{"compound": "CH3C(O)NC adsorbate on Ir(111)", "method": "optB88-vdW//rev-vdW-DF2", "remark": "the same calculation in rev-vdW-DF2 missed its lab check", "E_form using CH4, NH3, H2O and H2 gases as references [eV]": 3.28}
{"compound": "Mo(N(CH3)2)3 adsorbed on Si-terminated hexagonal MoSi2(10-11)", "method": "optB88-vdW//rev-vdW-DF2", "remark": "the same calculation in rev-vdW-DF2 missed its lab check", "E_f (vs. Mo(s), CH4(g), NH3(g), H2(g)) [eV]": 4.19}
{"compound": "low-density amorphous InGaZnO4 (mass density 4.75 g/cm³) containing an Cl_i defect", "system": "at a site where it rests at charge -1 as a chloride ion, with Cl bonded to In at 2.60 Å, Ga at 2.67 Å, Fermi level at the conduction band minimum, against ½Cl2", "method": "r2SCAN", "remark": "a learned potential made the glass; not checked against measurements; one site in one model; includes a lasting rearrangement of the glass", "formation energy in charge state -1 [eV]": -1.54}
{"compound": "SiFI(ads) on Mo3Si(110) with Si termination", "method": "rev-vdW-DF2", "remark": "this method missed its lab check", "E_form using HF, SiH4, HI and H2 gases as references [eV]": -3.06}
{"compound": "amorphous gallium zinc oxide (Ga:Zn = 1:2 in atomic ratio) with interstitial hydrogen", "system": "mean over sites, Fermi level at the conduction band minimum, against ½H2", "method": "DD-PBE0", "remark": "a learned potential made the glass; not checked against measurements; some of its traps are shallow in r2SCAN, and may ionise in a larger cell", "formation energy in charge state -1 [eV]": -0.11}
{"compound": "interstitial molecular N2 in amorphous indium gallium oxide (In:Ga = 3:1)", "system": "mean over sites beside voids, Fermi level at the conduction band minimum, against N2 gas", "method": "HSE06", "remark": "a learned potential made the glass; not checked against measurements; without dispersion", "formation energy in charge state 0 [eV]": 1.73}
{"compound": "MoCpN(CO)2 adsorbed on Mo(110)", "method": "optB88-vdW//rev-vdW-DF2", "remark": "the same calculation in rev-vdW-DF2 missed its lab check", "ΔE_f (vs. Mo(s), CH4(g), H2O(g), NH3(g), H2(g)) [eV]": 3.51}
{"compound": "Mo2N(001) slab (β phase, Mo/N termination) with MoO(NH3)(OH) adsorbed", "method": "r2SCAN+rVV10//rev-vdW-DF2", "remark": "the same calculation in rev-vdW-DF2 missed its lab check", "E_f (vs. Mo(s), NH3(g), H2O(g), H2(g)) [eV]": -3.29}
{"compound": "CH3C(O)2CC(CH)O adsorbed on Ru(10-15)", "method": "optB88-vdW//rev-vdW-DF2", "remark": "the same calculation in rev-vdW-DF2 missed its lab check", "ΔE_f (vs. CH4(g), H2O(g), H2(g)) [eV]": 4.34}
{"compound": "N on O's site in amorphous In-Ga-Zn oxide (In:Ga:Zn = 5:1:6)", "system": "at an O site originally bonded to Ga at 1.82 Å, In at 2.15 Å, In at 2.16 Å, Fermi level at the conduction band minimum, against ½N2 and ½O2", "method": "HSE06 (relaxed in HSE06)", "remark": "a learned potential made the glass; not checked against measurements, and a related check on crystals missed; one site in one model; may include the glass's own relaxation", "formation energy in charge state +1 [eV]": 4.55, "formation energy in charge state 0 [eV]": 4.44, "formation energy in charge state -1 [eV]": 4.18}
{"compound": "nitrogen vacancy near the interface of silicon (111) with Si3N4", "system": "3.6 Å into the amorphous Si3N4 from interface 2, at a site bonded to 3 Si, Fermi level at the VBM of Si, against N2 molecules", "method": "r2SCAN", "remark": "one site in one model; includes a wider rearrangement of the stack; its rebonding leaves an atom further out short of a bond; not converged with the cell's size; not checked against measurements", "defect formation energy in charge state +1 [eV]": 1.72}
{"compound": "an O vacancy near the interface of amorphous HfO2 on amorphous In2O3", "system": "5.3 Å into the amorphous In2O3 from interface 2, at a site bonded to 4 In, Fermi level at the VBM of amorphous In2O3, against O2 molecules", "method": "r2SCAN", "remark": "one site in one model; the defect moves or rebonds away from this site; not converged with the cell's size; a lower structure may be missing; not checked against measurements", "defect formation energy in charge state +2 [eV]": -1.35}
{"compound": "Si-terminated CoSi2(111) slab with adsorbed cyclo[CH2CH2CH2CH2CH]", "method": "optB88-vdW//rev-vdW-DF2", "remark": "the same calculation in rev-vdW-DF2 missed its lab check", "E_form using CH4 gas and H2 gas as references [eV]": 3.22}
{"compound": "adsorbed AlH(CH3)2Cl on Al/Ir-terminated IrAl(110)", "method": "optB88-vdW//rev-vdW-DF2", "remark": "the same calculation in rev-vdW-DF2 missed its lab check; a bond is so stretched that an adsorbate may be little more than its pieces", "E_f (vs. Al(s), CH4(g), HCl(g), H2(g)) [eV]": -2.42}
{"compound": "F on O's site in amorphous In2O3", "system": "at an O site originally bonded to In at 2.12 Å, In at 2.12 Å, In at 2.18 Å, In at 2.25 Å, Fermi level at the conduction band minimum, against ½F2 and ½O2", "method": "r2SCAN", "remark": "a learned potential made the glass; not checked against measurements; one site in one model; the ion has left its site, so it's more like an interstitial near a neutral vacancy; in a larger cell the conduction band may take its electrons", "formation energy in charge state -1 [eV]": 1.68}
{"compound": "BCl2 adsorbate on Co(0001)", "method": "r2SCAN+rVV10//rev-vdW-DF2", "remark": "the same calculation in rev-vdW-DF2 missed its lab check", "ΔE_f (vs. HCl(g), BH3(g), H2(g)) [eV]": -2.78}
{"compound": "CHCHCHC adsorbed on Si-terminated ZrSi2(021) (axes c < a < b)", "method": "r2SCAN+rVV10//rev-vdW-DF2", "remark": "the same calculation in rev-vdW-DF2 missed its lab check", "E_form using CH4 gas and H2 gas as references [eV]": 4.83}
{"compound": "EtCp adsorbed on Rh(211)", "method": "r2SCAN+rVV10//rev-vdW-DF2", "remark": "the same calculation in rev-vdW-DF2 missed its lab check; the slab's lower magnetic state isn't used", "E_form using CH4 gas and H2 gas as references [eV]": 4.97}
{"compound": "CHC adsorbate on the Si termination of HfSi(210) (axis convention b < c < a)", "method": "RPBE//rev-vdW-DF2", "remark": "the same calculation in rev-vdW-DF2 missed its lab check", "E_form using CH4 gas and H2 gas as references [eV]": 3.58}
{"compound": "Ru(Me-amd)2 adsorbed on Al-terminated RuAl(100)", "system": "Me-amd: N,N'-dimethylacetamidinate", "method": "rev-vdW-DF2", "remark": "this method missed its lab check", "E_f (vs. Ru(s), CH4(g), NH3(g), H2(g)) [eV]": 6.56}
{"compound": "Ti(CH2) adsorbate on the silicon-terminated (111) face of TiSi2 in the C54 structure", "method": "optB88-vdW//rev-vdW-DF2", "remark": "the same calculation in rev-vdW-DF2 missed its lab check", "energy of formation from Ti(s), CH4(g) and H2(g) [eV]": 0.42}
{"compound": "Hf(CH3)Cp adsorbed on Hf/N-terminated HfN(100)", "method": "rev-vdW-DF2", "remark": "this method missed its lab check; the program warned about an electronic state", "energy of formation from Hf(s), CH4(g) and H2(g) [eV]": 4.38}
{"compound": "O-site N dopant in amorphous InGaZnO (In/Ga/Zn = 3/1/2)", "system": "at an O site originally bonded to In at 2.08 Å, In at 2.16 Å, In at 2.20 Å, In at 2.28 Å, Fermi level at the conduction band minimum, against ½N2 and ½O2", "method": "r2SCAN", "remark": "a learned potential made the glass; not checked against measurements, and a related check on crystals missed; a single hole may be bound too weakly; one site in one model", "formation energy in charge state 0 [eV]": 4.75}
{"compound": "oxygen vacancy near the a-HfO2/a-Al2O3 interface", "system": "0.3 Å into the amorphous Al2O3 from interface 2, at a site bonded to 1 Al + 2 Hf, Fermi level at the VBM of amorphous HfO2, against O2 molecules", "method": "HISS", "remark": "one site in one model; not checked against measurements", "defect formation energy in charge state +1 [eV]": 2.70, "defect formation energy in charge state 0 [eV]": 6.62}
{"compound": "interstitial O in a non-crystalline In-Ga-Zn mixed oxide (In:Ga:Zn = 1:3:2 by moles of metal)", "system": "at a site where it rests at charge 0 as a peroxide ion, with O bonded to Ga at 1.87 Å, Zn at 2.07 Å, and O bonded to In at 2.19 Å, In at 2.25 Å, Fermi level at the conduction band minimum, against ½O2", "method": "HISS", "remark": "a learned potential made the glass; not checked against measurements, and a related check on crystals missed; one site in one model", "formation energy in charge state 0 [eV]": 0.89, "formation energy in charge state -2 [eV]": -2.24}
{"compound": "Al(N(CH3)2)(dmap) adsorbed on Al/Ni-terminated NiAl(110)", "system": "dmap: 1-dimethylamino-2-propoxide", "method": "RPBE//rev-vdW-DF2", "remark": "the same calculation in rev-vdW-DF2 missed its lab check", "ΔE_f (vs. Al(s), CH4(g), H2O(g), NH3(g), H2(g)) [eV]": 6.02}
{"compound": "AlH(N(CH3)3) adsorbed on the Pt (111) facet", "method": "RPBE//rev-vdW-DF2", "remark": "the same calculation in rev-vdW-DF2 missed its lab check; a pose with a barely broken bond is lower; some starts fell apart, so it may be short-lived", "E_f (vs. Al(s), CH4(g), NH3(g), H2(g)) [eV]": 0.99}
{"compound": "interstitial Cl in a non-crystalline In-Ga-Zn mixed oxide (In:Ga:Zn = 1:1:4 by moles of metal)", "system": "at a site where it rests at charge -1 as a chloride ion, with Cl bonded to Zn at 2.31 Å, Zn at 2.71 Å, Fermi level at the conduction band minimum, against ½Cl2", "method": "DD-PBE0", "remark": "a learned potential made the glass; not checked against measurements; one site in one model", "formation energy in charge state -1 [eV]": -1.77}
{"compound": "Ta(HN(CH3)2)(N(CH3)2)(NH) adsorbed on N-terminated ε-TaN(10-11)", "method": "optB88-vdW//rev-vdW-DF2", "remark": "the same calculation in rev-vdW-DF2 missed its lab check", "E_f (vs. Ta(s), CH4(g), NH3(g), H2(g)) [eV]": -0.78}
{"compound": "interstitial molecular O2 in amorphous indium gallium oxide (In:Ga = 1:1)", "system": "at a site beside a void where it rests at charge 0 as a triplet O2 molecule, with O bonded to no metal, and O bonded to In at 2.44 Å, Fermi level at the conduction band minimum, against O2 gas", "method": "r2SCAN", "remark": "a learned potential made the glass; not checked against measurements, and a related check on crystals missed; without dispersion; one site in one model", "formation energy in charge state 0 [eV]": 0.80, "formation energy in charge state -1 [eV]": -0.01, "formation energy in charge state -2 [eV]": -0.44}
{"compound": "adsorbed CH3CH2CH2CH on N/Ti-terminated TiN(100)", "method": "RPBE//rev-vdW-DF2", "remark": "the same calculation in rev-vdW-DF2 missed its lab check", "E_form using CH4 gas and H2 gas as references [eV]": 4.88}
{"compound": "amorphous indium zinc oxide (1:1 In:Zn) with one O replaced by F", "system": "at an O site originally bonded to In at 2.10 Å, In at 2.14 Å, In at 2.17 Å, In at 2.18 Å, Fermi level at the conduction band minimum, against ½F2 and ½O2", "method": "HISS", "remark": "a learned potential made the glass; not checked against measurements; one site in one model", "formation energy in charge state +1 [eV]": -0.73, "formation energy in charge state -1 [eV]": 1.22}